First-principles data

r²SCAN+rVV10 run on W(110) (clean surface), surface W atom (bonded to 10 W, and to C and Ru of the adsorbate; 0.1 Å above the adsorbate-free surface's top heavy atom; one of 2 alike) beside intact adsorbed (2,4-dimethylpentadienyl)(ethylcyclopentadienyl)ruthenium, surface concentration Γ = 0.88 nm⁻² (remark: partly dissociated, with a bond stretched by over 18%) finished: shortest bond length W-W = 2.71 Å, longest bond length W-W = 3.26 Å, bond length W-C (to the adsorbate) = 2.44 Å, bond length W-Ru (to the adsorbate) = 2.78 Å